| crystal | system | theory | remark | ΔIP vs. bare film (bulk VBM reference, mean of both surfaces) [eV] |
|---|---|---|---|---|
| isolated slab with 6 metal-atom layers built from bulk P42/nmc ZrO₂ in the (110) orientation | top and bottom surfaces each with 2 NH₃ added per 26 Å², Miller indices of the 3.6 × 3.6 × 5.2 Å cell | one-shot HSE06 on r²SCAN+rVV10 orbitals and geometries | not checked against measurements; it may have no barrier to the lower form; sensitive to the arrangement of H; only metastable | -2.62 |
| isolated slab with 5 metal-atom layers built from bulk P42/nmc HfO₂ in the (101) orientation | top and bottom surfaces each with 1 NH₃ added per 45 Å², Miller indices of the 3.6 × 3.6 × 5.2 Å cell | one-shot HSE06 on r²SCAN+rVV10 orbitals and geometries | not checked against measurements; it may have no barrier to the lower form; sensitive to the arrangement of H; only metastable | -1.38 |